NiBe2 in Fd-3m, cubic, spin-orbit: if heavy | anisotropic Eliashberg theory in r²SCAN | anisotropic Migdal–Eliashberg critical temperature T_c (r²SCAN, SOC-corrected where applicable): 0.8 K